Calculated properties

Formula & System & Theory & Remark & Result \\
\hline
a-In–Ga–Zn–O with cation ratio In:Ga:Zn = 2:3:1 & Ga atom (bonded to 4 O; 3.34 Å from the defect) at interstitial H (charge -1; as a hydroxyl; nearest metals In at 2.6 Å, Ga at 2.6 Å, In at 2.7 Å, Ga at 2.8 Å and In at 2.8 Å) & r2SCAN & such values missed their lab check; a learned potential made the glass; metals trap two of the electrons, and in HSE06 such forms are almost never as stable as charge +1; includes a lasting rearrangement of the glass; the sign means little, as η is near 1 & ⁷¹Ga QCC (C_Q) -11.7 MHz; η (EFG) 0.90 \\
OH-functionalized amorphous SiO₂ (4.1 groups/nm²) & reaction O-H* + O-B(OiPr)2* → (O)2B(OiPr)* + iPrOH (later ligand exchange; following O-H* + B(OiPr)3 → O-B(OiPr)2* + iPrOH; the grafted B is bonded to one O of the surface), in-plane supercell area of 1.45 nm² & r2SCAN+rVV10 & one patch of a glass that a learned potential made & length of the new boron–oxygen bond in the reaction product 1.39 Å \\